trigonal B2NP in P3m1, trigonal, neutral antisite phosphorus on the nitrogen sublattice (PN), cell size N_atoms = 36
functional: GGA-PBE
average outward movement of the atoms coordinating the defect site: 0.235 Å
largest displacement magnitude among host-lattice atoms: 0.257 Å